Simulation summary

With PET-OMat-S (machine-learned potential), we obtain for trigonal LaAl2N3 (P-3m1) a bulk modulus of 160 GPa.
Calculations on cubic SrZrO3 (Pm-3m) with PBE yield a shear modulus (Hill average) of 91.05 GPa, a Young's modulus (Hill average) of 227.8 GPa, an elastic constant C11 of 311.4 GPa, an elastic constant C12 of 72.71 GPa and an elastic constant C44 of 75.90 GPa. Experiment gives SrZrO3 (perovskite, Pnma) a Young's modulus of 169.5 GPa (ceramic, pressureless sintered, nanoindentation).
With MACE-MPA-0 (machine-learned potential), we obtain for MnP-type IrSi (Pnma) (+2.25% shear strain between [100] and [010]) a lowest optical phonon at the zone centre (negative if imaginary) of 60.19 cm⁻¹.
Calculations on tetragonal SiS2 (I-42d) (+0.75% biaxial strain in the (001) plane) with GW (G0W0 from PBE) yield a calculated smallest direct gap of 4.172 eV.
With PBEsol+D3(BJ), we obtain for ε-indium monoselenide (P-6m2) a volume of 27.7 Å³ per atom.
Calculations on Ni4GeSi3 (P21) with PET-OMat-S (machine-learned potential) (remark: doubtful: it relaxed to a cell whose proportions differ from the given one's by over 8%) yield a shear modulus (Hill average) of 59.12 GPa, a Young's modulus (Hill average) of 157.5 GPa, a Poisson's ratio (Hill average) of 0.332, a longitudinal speed of sound in a polycrystal of 6.007 km/s, a transverse speed of sound in a polycrystal of 3.014 km/s and an elastic Debye temperature of 433.8 K.
With PBE+D3(BJ), we obtain for rhombohedral GaS (gallium(II) sulfide) (R-3m) a shear modulus (Hill average) of 21.49 GPa, a Young's modulus (Hill average) of 53.60 GPa, an elastic constant C11 of 106.0 GPa, an elastic constant C12 of 30.42 GPa and an elastic constant C13 of 11.48 GPa.
With PBE+SOC, we obtain for cubic ordered Sn0.5Si0.5O2 (F-43m) (at 5 GPa) (remark: doubtful) a hole mass (harmonic mean over directions) of 2.617 m_e.